{"compound": "Si: silicon with 1 B added and 3 Si removed, in charge state −2, structure 22a4dc", "method": "PBEsol", "energy relative to the starting structure [eV]": 0.02}